monoclinic Ba₃InN (No. 12) / r²SCAN / compression modulus 20 GPa
spinel Co₂S₄Zn / r²SCAN / compression modulus 117 GPa